Computed values

According to r²SCAN, ordered TiNiRhGa0.5Al0.5 [P-4m2] has an energy of formation of -0.76 eV/atom.

According to r²SCAN, Nd7Pt3 [P63mc] has an energy of formation of -0.81 eV/atom.

According to r2SCAN+rVV10, Tl4Ce3InS8 [R-3m] has an energy of formation of -1.40 eV/atom.

At the r²SCAN level, La4IrSi3 [Pmm2] shows an energy of formation of -0.80 eV/atom.

According to r²SCAN, Pm2Sm3PuN6 [C2/m] has an energy of formation of -1.70 eV/atom.

At the r²SCAN level, NaYIn4S8 [R3m] shows an energy of formation of -1.11 eV/atom.

At the r²SCAN level, TbIr2Ge2 [P4/nmm] shows an energy of formation of -0.85 eV/atom.

According to r²SCAN, CaBi4Cu3O12 [Im-3] has an energy of formation of -1.14 eV/atom.

At the r²SCAN level, TbYO2(OH)2 [Pm] shows an energy of formation of -2.87 eV/atom.

According to r2SCAN+U, Ba2Co4O7Cl [P-1] has an energy of formation of -1.82 eV/atom.

According to r2SCAN+rVV10, C16H18AuCl2NO2 [P-1] has an energy of formation of -0.16 eV/atom.

According to r2SCAN+U, Fe3Nb(PO4)6 [R3] has an energy of formation of -2.12 eV/atom.

At the r²SCAN level, Zn2Ga10Sn [Fmmm] shows an energy of formation of 0.17 eV/atom.

According to r2SCAN+U, Ba2CuFe2F14 [C2/c] has an energy of formation of -2.79 eV/atom.

At the r2SCAN+rVV10 level, SrLa3Se4 [Cmmm] shows an energy of formation of -2.27 eV/atom.

According to r²SCAN, KSrPuO4 [Cm] has an energy of formation of -2.85 eV/atom.

According to r²SCAN, KCaReH9 [Pnma] has an energy of formation of -0.31 eV/atom.

According to r²SCAN, HfAu2Zn [P4/mmm] has an energy of formation of -0.40 eV/atom.

At the r²SCAN level, Ag3Zn [P4/mmm] shows an energy of formation of -0.02 eV/atom.

At the r²SCAN level, Y5Ru3Ga2 [I213] shows an energy of formation of -0.53 eV/atom.

According to r²SCAN, Sr2Pt4GaSi3 [P-4m2] has an energy of formation of -0.97 eV/atom.

According to r²SCAN, Pd6AlGe [P4/mmm] has an energy of formation of -0.48 eV/atom.

According to r²SCAN, Zr8Co2C [C2/m] has an energy of formation of -0.27 eV/atom.

At the r²SCAN level, Y(SeO3)F [P21/m] shows an energy of formation of -2.58 eV/atom.

At the r²SCAN level, Sr2Cu2ZnAl [Ibam] shows an energy of formation of -0.15 eV/atom.

According to r²SCAN, Zr2Rh6C [Fm-3m] has an energy of formation of -0.73 eV/atom.

According to r2SCAN+U, Cu3ZnCr4O12 [Im-3] has an energy of formation of -1.59 eV/atom.

At the r²SCAN level, MgAg2Au [F-43m] shows an energy of formation of -0.24 eV/atom.

At the r2SCAN+rVV10 level, K3AlS3 [C2/m] shows an energy of formation of -1.50 eV/atom.

When GeO2 (phase not stated) is measured, the formation enthalpy is -580 kJ/mol (298 K). At the r²SCAN level, GeO2 [Cc] shows an energy of formation of -1.73 eV/atom.

At the r²SCAN level, Cu5AuZn2 [Pbam] shows an energy of formation of -0.09 eV/atom.

At the r²SCAN level, SrMgZn2Al2 [P-3m1] shows an energy of formation of -0.21 eV/atom.